First-principles data

RhSBr [P3m1] was studied in RPA@r²SCAN, where its ΔE_f equals -0.6 eV atom⁻¹.